Calculated properties

Formula, Case, Functional, Remark, Threshold recoil energy [eV], Ratio of the threshold recoil energy to the frozen-atom removal energy
"(100) face of silicon, 2×1 reconstructed and covered with one hydrogen per dimer atom, after gaining 0.8 HF units per square nanometer", "recoil ejection of H from the surface, outward normal impulse on the hydrogen atom, bound to 1 surface silicon atom and recessed 0.01 Å from the highest atom, 1.18 nm² simulation cell at 0 K", r2SCAN molecular dynamics, this method missed its lab check on differences between elements' cohesive energies, 3.61, 1.03
(1̄11) facet of monoclinic HfO₂ with an added HF loading of 1.5 per nm² on the formerly bare surface, "recoil ejection of F from the surface, outward normal impulse on the fluorine atom, bound to 1 surface hafnium atom and recessed 0.07 Å from the highest atom, 1.31 nm² simulation cell at 0 K", r2SCAN molecular dynamics, "not checked against measurements; it probably comes clear as an ion, and the cost of making it neutral is counted", 7.83, 1.08